diamond-cubic Ge (Fd-3m), interstitial Co, at the measured lattice, charge +1, spin 1, about Td symmetry, nucleus: Ge with 4 Ge at 2.44 to 2.45 Å, 4.98 Å from the atom with the most spin, mean of 4 alike by HSE06 (remark: the isotropic part lacks core polarization) => isotropic ⁷³Ge hyperfine constant 1.18 MHz, b(⁷³Ge) (hyperfine tensor with A∥ = a + 2b) 0.03 MHz